We ran DFT-HSE06 on orthorhombic cadmium orthogermanate [Imma] and found that its calculated minimum vertical gap between the valence and conduction bands is 1.98 eV, its calculated SOC-corrected band gap is 1.92 eV, its mass density is 6.79 g/cc and its formation energy with respect to competing phases is 111 meV/atom. When Cd2GeO4 (amorphous) is measured, the optical gap is 3.4 eV. When Cd2GeO4 (olivine, Pnma) is measured, the density is 6.4 g/cm³ (direct density measurement). We ran DFT-HSE06 on tetragonal HgAg₂O₂ [P4₃2₁2] and found that its calculated minimum vertical gap between the valence and conduction bands is 1.39 eV. When tetragonal SnHfO₄ [I4₁/amd] is calculated with DFT-HSE06, the calculated minimum vertical gap between the valence and conduction bands is 4.27 eV. When Cd2SeS [P3m1] is calculated with HSEsol, the calculated minimum vertical gap between the valence and conduction bands is 1.63 eV, the calculated SOC-corrected band gap is 1.52 eV, the mass density is 5.31 g/cc and the formation energy with respect to competing phases is 8 meV/atom. We ran DFT-HSE06 on orthorhombic CdCaSe₂ [Pmn2₁] and found that its calculated minimum vertical gap between the valence and conduction bands is 2.67 eV and its calculated SOC-corrected band gap is 2.56 eV. We ran DFT-HSE06 on rhombohedral MgZrB₂O₆ [R-3] and found that its calculated minimum vertical gap between the valence and conduction bands is 6.17 eV. When CdAs2 [I4122] is calculated with DFT-HSE06, the calculated minimum vertical gap between the valence and conduction bands is 1.50 eV and the calculated SOC-corrected band gap is 0.92 eV. As measured, it has a band gap of 1.0 eV (approximate value, crystalline). We ran DFT-HSE06 on černýite (CCdTS) and found that its calculated minimum vertical gap between the valence and conduction bands is 1.07 eV. When it is measured, the band gap is 1.4 eV (tetragonal).